{"formula": "NbWO4", "sg": "I41md", "xc": "HSE06", "calculated band gap [eV]": 0.00}
{"formula": "rhombohedral MgRh₂Bi₄", "sg": "R-3m", "case": "(10-11) surface plane, 7.7 Å slab", "xc": "HSE06", "calculated band gap [eV]": 0.00}
{"formula": "hexagonal Sc₃NiAl₃Si₂", "sg": "P-62m", "case": "(10-10) surface plane, 5.7 Å slab", "xc": "r2SCAN", "calculated band gap [eV]": 0.00}
{"formula": "tetragonal SrMg₂PtGa", "sg": "I4mm", "xc": "HSE06", "calculated band gap [eV]": 0.00}